{"compound": "Fe5Co2", "space_group": "R-3m", "system": "(0001) surface, 11.3 Å film", "method": "DFT (PBEsol)", "D(E) averaged from about 0.2 eV below to about 0.2 eV above EF [states/eV per atom]": 0.865, "spin polarisation near the Fermi level [%]": -47.64, "maximum local spin moment [μB]": 2.808}
{"compound": "BaAg3Sb2", "space_group": "C2/m", "method": "hybrid DFT (HSE06)", "remark": "doubtful: it includes the strain energy of another functional's geometry", "E_form [eV/atom]": -0.48}
{"compound": "In4Al4As5Sb3", "space_group": "Cm", "system": "S substituting for As (site 3 of 5), 1 in 10", "method": "DFT-LDA", "remark": "doubtful: it includes the strain energy of another functional's geometry", "substitution energy [eV]": -0.37}
{"compound": "monoclinic ordered In2S1.5Se1.5", "space_group": "C2, #5", "system": "As at the Se position (site 2 of 2), 1 in 9", "method": "DFT (PBEsol)", "substitution energy [eV]": 1.75}
{"compound": "tetragonal MgRh2PdB", "space_group": "P4/mmm, #123", "system": "neutral Pd antisite on the Rh site, 30-atom cell, from the pure elements", "method": "DFT (r2SCAN)", "E_form [eV]": -0.40}
{"compound": "Mg2Ga", "space_group": "P-62m", "system": "(10-10) surface, 20.1 Å film", "method": "DFT-LDA", "calculated energy gap [eV]": 0.00}
{"compound": "(101) tetragonal Y5Ru4Ni surface", "space_group": "P4/mmm, #123", "system": "6.6 Å film", "method": "r2SCAN+rVV10", "electron work function [eV]": 3.52}
{"compound": "(010) orthorhombic Pd3Cu2In surface", "space_group": "Cmmm, #65", "system": "12.3 Å film", "method": "DFT (r2SCAN)", "surface energy γ [J m⁻²]": 1.29}
{"compound": "Mo6Ni7", "space_group": "R-3m", "system": "(10-11) surface, 12.1 Å film", "method": "DFT (r2SCAN)", "surface energy γ [J m⁻²]": 2.95}
{"compound": "AsSe2", "space_group": "C2/m", "method": "r2SCAN+D3(BJ)", "a [Å]": 15.00, "lattice parameter b [Å]": 3.847, "lattice parameter c [Å]": 5.703}
{"compound": "(0001) rhombohedral Pd2Se3 surface", "space_group": "R-3c, #167", "system": "10.9 Å film", "method": "hybrid DFT (HSE06)", "electron work function [eV]": 5.28}
{"compound": "Cd2SSe", "space_group": "Pmm2", "system": "In substituting for Cd (site 5 of 6), 1 in 16", "method": "DFT (r2SCAN)", "substitution energy [eV]": 0.85}
{"compound": "2H-CuAlO2", "space_group": "P63/mmc, #194", "system": "Ru at the Al position, 25% Ru", "method": "DFT-LDA", "calculated max. energy gap near EF [eV]": 0.389, "calculated gap between the highest occupied and lowest unoccupied levels [eV]": 0.000}
{"compound": "Ba2Sr3Ga5Sn", "space_group": "P-6m2", "system": "neutral Ga vacancy (3-fold site), 33-atom cell", "method": "DFT (PBEsol)", "D(E) averaged from about 0.4 eV below to about 0.4 eV above EF [states/eV per atom]": 0.391}
{"compound": "monoclinic Ba3Mg2In7", "space_group": "C2/m, #12", "system": "neutral vacant In site (7-fold site), 36-atom cell", "method": "vdW-DF", "D(E) averaged from about 0.4 eV below to about 0.4 eV above EF [states/eV per atom]": 0.475}
{"compound": "α2-Ti3Al", "system": "Ag at the Ti position, 1 in 18", "method": "DFT (PBEsol)", "substitution energy [eV]": 0.73}
{"compound": "monoclinic Sc4BBrCl4", "space_group": "C2/m, #12", "system": "neutral B antisite on the Cl site (4-fold site), 30-atom cell, from the pure elements", "method": "hybrid DFT (HSE06)", "remark": "doubtful: it includes the strain energy of another functional's geometry", "E_form [eV]": 4.96}
{"compound": "Y2Cu8AlGa3", "space_group": "P-4m2", "method": "DFT (r2SCAN)", "D(E) averaged from about 0.4 eV below to about 0.4 eV above EF [states/eV per atom]": 0.319, "E_mix (ref. YCu4Al2 and YCu4Ga2, both I4/mmm) [meV per atom]": -4.474}
{"compound": "(11-20) hexagonal MgSc4C2S surface", "space_group": "P-6m2, #187", "system": "8.4 Å film", "method": "SCAN+rVV10", "calculated energy gap [eV]": 0.00}
{"compound": "monoclinic LaThPt4Si4", "space_group": "C2/m, #12", "system": "Ga at the Si position (site 2 of 2), 1 in 12", "method": "DFT (PBEsol)", "D(E) averaged from about 0.4 eV below to about 0.4 eV above EF [states/eV per atom]": 0.552}
{"compound": "(010) orthorhombic Na2AuCoO4 surface", "space_group": "Amm2, #38", "system": "9.0 Å film", "method": "r2SCAN+rVV10", "remark": "not the ground state", "magnetic moment per atom [Bohr magnetons per atom]": 0.25}
{"compound": "(11-20) rhombohedral RuIr3 surface", "space_group": "R-3m, #166", "system": "4.0 Å film", "method": "TM", "D(E) averaged from about 0.2 eV below to about 0.2 eV above EF [states/eV per atom]": 1.186}
{"compound": "V2PtSi2", "space_group": "P4/mbm", "system": "(100) surface, 6.2 Å film", "method": "DFT (PBEsol)", "D(E) averaged from about 0.2 eV below to about 0.2 eV above EF [states/eV per atom]": 0.833}
{"compound": "(110) tetragonal TiNi2Ga surface", "space_group": "P4/mmm, #123", "system": "6.4 Å film", "method": "PET-OMat-S (machine-learned potential)", "surface energy γ [J m⁻²]": 1.30}
{"compound": "(010) orthorhombic In2GaSb3 surface", "space_group": "Imm2, #44", "system": "20.3 Å film", "method": "HSEsol", "E_vac − E_CBM [eV]": 4.12}
{"compound": "SrAgO2", "space_group": "C2/m", "system": "Pt substituting for Ag (10-fold site), 1 in 6", "method": "SCAN", "net spin magnetic moment per cell [μB]": 1, "maximum local spin moment [μB]": 0.543}
{"compound": "orthorhombic BaLaNO", "space_group": "Pmc21, #26", "system": "neutral vacant O site, 32-atom cell", "method": "hybrid DFT (HSE06)", "calculated max. energy gap near EF [eV]": 1.089, "calculated gap between the highest occupied and lowest unoccupied levels [eV]": 1.089}
{"compound": "(001) monoclinic CsZnBr3 surface", "space_group": "C2/m, #12", "system": "5.8 Å film", "method": "DFT (PBEsol)", "ionization potential (IP) [eV]": 6.36}
{"compound": "Al4Sb3P", "space_group": "Imma", "method": "hybrid DFT (HSE06)", "cell volume per atom [A^3/atom]": 28.2}
{"compound": "scheelite-type SrMoO4", "space_group": "I41/a", "system": "Ti substituting for Mo, 1 in 4", "method": "MS-PBEl", "remark": "doubtful: it includes the strain energy of another functional's geometry", "substitution energy [eV]": 1.87}
{"compound": "(100) tetragonal SrMgHfPt2 surface", "space_group": "I-4m2, #119", "system": "6.5 Å film", "method": "PET-OMAD-S (machine-learned potential)", "surface energy γ [J m⁻²]": 1.17}
{"compound": "Fe2AgS3", "system": "(001) film, about 11 Å thick", "method": "PBEsol+DMFT", "highest long-lived on-site d-electron moment in the paramagnetic (PM) phase [μB]": 2.212, "highest instantaneous on-site magnetic moment of the d electrons [μB]": 2.587}